DFT results

O6 Ru1 Sn1 Sr2 in C2/m, +1% biaxial strain parallel to (100); MACE-MPA-0 (machine-learned potential); energy difference ΔE with respect to the unstrained lattice 2.051 meV atom⁻¹; ⟨σ∥⟩ (tension positive) 2.452 GPa
lead(IV) sulfide in I4/mcm, (100) plane strained biaxially by +1%, remaining dimensions unchanged; SCAN; energy difference ΔE with respect to the unstrained lattice 1.843 meV atom⁻¹; ⟨σ∥⟩ (tension positive) 1.256 GPa
Hf2ZrTiO8 in C222, +1.5% biaxial strain in the (001) plane, other dimensions held; PET-MAD-S 1.6+D3(BJ) (machine-learned potential); energy difference ΔE with respect to the unstrained lattice 7.002 meV atom⁻¹; ⟨σ∥⟩ (tension positive) 5.451 GPa
akimotoite (magnesium metasilicate), -1% biaxial strain parallel to (0001); PET-OMat-S (machine-learned potential); energy difference ΔE with respect to the unstrained lattice 3.029 meV atom⁻¹; ⟨σ∥⟩ (tension positive) -5.427 GPa
wurtzite MgO in P63mc, +1.5% shear strain between [11-20] and [1-100]; MACE-MPA-0 (machine-learned potential); energy difference ΔE with respect to the unstrained lattice 0.437 meV atom⁻¹; shear stress τ 0.771 GPa
copper(II) chloride in Pnnm, -2% biaxial strain parallel to (010); LDA (remark: doubtful); energy difference ΔE with respect to the unstrained lattice 2.971 meV atom⁻¹; ⟨σ∥⟩ (tension positive) -1.433 GPa
Ag1 Ba2 Si3 in Fddd, under uniaxial strain of +2.4% in the [001] direction, other dimensions fixed; PBE; energy difference ΔE with respect to the unstrained lattice 3.711 meV atom⁻¹; uniaxial stress (tension positive) 1.878 GPa
alpha-quartz silica in P3221, under uniaxial strain of +3% in the [1-100] direction, other dimensions fixed; non-SCC DFTB (tight binding); energy difference ΔE with respect to the unstrained lattice 2.701 meV atom⁻¹; uniaxial stress (tension positive) 2.445 GPa
arsenopyrite-type RuSbS, uniaxially strained by -0.75% along [010]; PET-MAD-S 1.6 (machine-learned potential); energy difference ΔE with respect to the unstrained lattice 0.770 meV atom⁻¹; uniaxial stress (tension positive) -1.855 GPa
Pb2GeSe3 in P-3m1, +1% biaxial strain in the (10-10) plane; PBE; energy difference ΔE with respect to the unstrained lattice 1.554 meV atom⁻¹; ⟨σ∥⟩ (tension positive) 0.889 GPa
Co1 Ni2 Si6 in P-3m1, -1.5% biaxial strain parallel to (0001); PET-MAD-S 1.6 (machine-learned potential); energy difference ΔE with respect to the unstrained lattice 6.242 meV atom⁻¹; ⟨σ∥⟩ (tension positive) -5.428 GPa
Hf2 S3 Se3 Ti1 in Cm, -0.75% biaxial strain parallel to (001); PET-MAD-S 1.6+D3(BJ) (machine-learned potential); energy difference ΔE with respect to the unstrained lattice 1.310 meV atom⁻¹; ⟨σ∥⟩ (tension positive) -1.200 GPa